Calculated properties

r2SCAN+rVV10 run on CH3F adsorbed on Si0.5Ge0.5(100)-(2×1), with one H on each dimer atom, coverage 0.82 per nm², intact (remark: one random arrangement of the alloy) finished: shortest nonbonded distance from adsorbate F to surface Ge = 3.17 Å, largest change in C-F bond length on adsorption = 0.009 Å, largest change in C-H bond length on adsorption = -0.001 Å